Computed values

LiAg2SbSe4 [P-42m, No. 111] | r2SCAN | volume per atom: 34.7 Å^3/atom
V4AlSn [I422, No. 97] | HSE06 | lowest zone-center optical phonon frequency (negative if imaginary): 93.34 cm^-1
CsCl-type PdIn, +2.4% (110) biaxial strain | r2SCAN | theoretical band gap: 0.00 eV [experimental value: unstrained PdIn (B2, Pm-3m): band gap 0 eV (a metal, no gap)]
WRh3 [P63/mmc, No. 194] | WC | D(E) averaged from about 0.2 eV below to about 0.2 eV above EF: 0.751 states/eV per atom